Q: What does ωB97X-D3(BJ) give for gaseous Ge(dmamp)2⁻ (doublet, rearranged, anion of: bis(1-dimethylamino-2-methyl-2-propoxo)germanium) (remark: the ion is at best metastable)?
A: The shortest Ge-O distance is 1.883 Å and the shortest Ge-N distance is 3.954 Å.